We ran r2SCAN meta-GGA on Cu2Mg2O3 (copper magnesium oxide) in No. 16 (spin-paired calculation) and found that its volume is 10.9 Å^3/atom.
We ran r2SCAN+U on Fe3O2F5 in No. 9 and found that its bulk modulus B is 101 GPa.
When ScAsS in Pnma is calculated with r2SCAN meta-GGA, the calculated direct gap Eg^dir is 0.45 eV.
We ran r2SCAN meta-GGA on Cu2RhO2F in P-1 and found that its calculated density is 6.55 g/cm3, its decomposition energy (negative if stable) is 50 meV atom⁻¹, its E_coh is 4.24 eV/atom and its density of states at the Fermi level is 0.14 per eV per atom.
We ran r2SCAN meta-GGA on LiPt2ScO6 (lithium platinum scandium oxide) in No. 65 and found that its calculated density is 8.16 g/cm3 and its E_coh is 5.04 eV/atom.
When CuAlSn2 in P-1 is calculated with r2SCAN meta-GGA, the volume is 24.4 Å^3/atom.
We ran r2SCAN+rVV10 on AlGeBi in No. 139 and found that its net spin moment is 0.00 Bohr magnetons per atom.
We ran r2SCAN meta-GGA on Tl4TiO4 in P21/m and found that its net spin moment is 0.00 Bohr magnetons per atom.